NaCl-type zirconium monoarsenide was studied in r²SCAN+rVV10, where its enthalpy of formation equals -1.3 eV atom⁻¹.